DFT results

According to r2SCAN+rVV10, Bi3TiLa (space group Pbcm, orthorhombic) has a rigidity modulus of 38 GPa and a Young's modulus (Y) of 94 GPa. According to r²SCAN, Ti3Se (space group Cmcm, orthorhombic) has a rigidity modulus of 68 GPa and a Young's modulus (Y) of 176 GPa.